B4 ZnO, defect pair of a zinc vacancy and silver substituting for zinc, charge 0, spin 1/2, about Cs symmetry, nucleus: Zn with 4 O at 1.97 to 1.98 Å, 2.99 Å from the atom with the most spin by PBEsol on HSE06 geometries (remark: not a gapped ground state in this method; the isotropic part lacks core polarization) => isotropic part of the zinc-67 hyperfine coupling -3.70 MHz, ⁶⁷Zn anisotropic hyperfine constant b (A∥ = a + 2b) -0.01 MHz